NiAl2Cl8 in C2/c | r2SCAN+U+rVV10 | magnetic moment per atom: 0.00 μ_B/atom
Co<sub>2</sub>ZnNaF<sub>8</sub> in Cmmm, No. 65 | r2SCAN+U | magnetic moment per atom: 0.00 μ_B/atom
RhCoFe<sub>6</sub> in Cmmm, No. 65 | r2SCAN meta-GGA | magnetic moment per atom: 2.42 μ_B/atom
IrIn<sub>2</sub>O<sub>6</sub> in Pnnm, No. 58 | r2SCAN meta-GGA | magnetic moment per atom: 0.00 μ_B/atom
PuSrRbCl<sub>6</sub> in P-31c, No. 163 | r2SCAN+rVV10 | magnetic moment per atom: 0.56 μ_B/atom
Pd<sub>8</sub>V<sub>2</sub>Hf in C2/m, No. 12 | r2SCAN meta-GGA | magnetic moment per atom: 0.00 μ_B/atom
IrKCl<sub>6</sub> in C2/c, No. 15 | r2SCAN+rVV10 | magnetic moment per atom: 0.00 μ_B/atom
PdFe<sub>2</sub>Se<sub>4</sub> in C2/m, No. 12 | r2SCAN meta-GGA | magnetic moment per atom: 0.00 μ_B/atom
Zn<sub>17</sub>MnHf in R3m, No. 160 | r2SCAN meta-GGA | magnetic moment per atom: 0.22 μ_B/atom
SnFe<sub>7</sub>N<sub>2</sub> in P4/mmm, No. 123 | r2SCAN meta-GGA | magnetic moment per atom: 1.79 μ_B/atom
Ca2TaWO6 in R3 | r2SCAN+U | magnetic moment per atom: 0.00 μ_B/atom
Mn<sub>4</sub>OF<sub>8</sub> in Cc, No. 9 | r2SCAN+U | magnetic moment per atom: 0.00 μ_B/atom